First-principles data

At the r2SCAN level, Co$_2$Ag$_2$CuNi [C2/m, #12] shows a DOS near E$_F$ (about ±0.4 eV) of 0.707 states/eV per atom, an electron spin polarization in an energy window around E$_F$ of -60.12 % and a maximum local spin moment of 2.056 μB. According to LAK, LaSn$_2$NbO$_6$ [R$\bar{3}$, #148] has a reciprocal of the direction-averaged inverse hole effective mass of 0.697 m_e. According to PBEsol, In$_2$Ga$_2$P$_3$As [Pm, #6] (+0.75% biaxial strain in the (001) plane) (remark: doubtful: the gap is so narrow that the bands may be inverted) has a reciprocal of the direction-averaged inverse hole effective mass of 0.091 m_e. According to PET-OMat-S (machine-learned potential), PbZnSeTe [P2/m, #10] has a G$_H$ of 12.51 GPa, a Hill Young's modulus E$_H$ of 34.32 GPa, a Hill-averaged Poisson ratio of 0.372, a longitudinal acoustic velocity (polycrystalline average) of 2.884 km s⁻¹, a transverse acoustic velocity v$_T$ in polycrystalline form of 1.303 km s⁻¹ and a Debye temperature Θ$_D$ from the average sound velocity of 145.8 K. At the LDA level, MgPbSSe [P$\bar{6}$m2, #187] (-0.8% biaxial strain in the (0001) plane) shows a volume per atom of 22.0 Å3/atom. According to HSE06, Ba$_2$ZnSeO$_6$ [R$\bar{3}$m, #166] has a formation energy from the elements of -1.86 eV/atom. At the rSCAN level, Rb$_4$BeAsP [R3m, #160] (on the lattice of Cs4BeAsP) shows a reciprocal of the direction-averaged inverse hole effective mass of 2.307 m_e. At the PET-MAD-S 1.6 (machine-learned potential) level, CsBiTe$_2$ [R3m, #160] shows a volume per atom of 41.4 Å3/atom. According to PBEsol, Nb$_5$Pb [Cmmm, #65] (+3.6% shear strain between [001] and [100]) has a DOS near E$_F$ (about ±0.2 eV) of 0.845 states/eV per atom, an energy relative to the unstrained structure of 6.106 meV per atom and a τ$_{shear}$ of 2.983 GPa. According to HSE06, Zn$_4$SSePo$_2$ [I$\bar{4}$2m, #121] has a calculated bandgap energy of 0.96 eV. At the r2SCAN level, MgZn$_6$S$_6$Se [R3m, #160] (-1% biaxial strain in the (0001) plane) shows a calculated direct band gap of 2.201 eV. At the HSE03 level, MnFe$_2$PtPd$_2$ [P4mm, #99] shows a magnetization M of 0.00 Bohr magnetons per atom. At the LDA level, RhNi$_2$Sn [P4/mmm, #123] shows a DOS near E$_F$ (about ±0.2 eV) of 1.233 states/eV per atom and an average electron speed at the Fermi level of 1.995 10⁵ m/s. At the r2SCAN level, B$_4$NP$_2$As [P3m1, #156] (at 7.5 GPa) shows a cell length a of 3.071 angstrom, a cell parameter along the c axis of 10.16 angstrom, a mass per unit volume of 3.884 g/cc and an average distance from each atom to its closest neighbor of 1.815 angstrom. According to PBEsol, MnFe$_2$Co$_4$Ni$_2$ [P3m1, #156] (remark: doubtful) has a DOS near E$_F$ (about ±0.2 eV) of 1.367 states/eV per atom, an electron spin polarization in an energy window around E$_F$ of -32.38 %, a G$_H$ of 94.52 GPa, a Hill Young's modulus E$_H$ of 246.7 GPa, a c$_{11}$ of 375.1 GPa and a c$_{12}$ of 162.0 GPa. At the rVV10 level, ZrSn$_2$S$_6$ [R$\bar{3}$, #148] shows a formation energy from the elements of -0.82 eV/atom.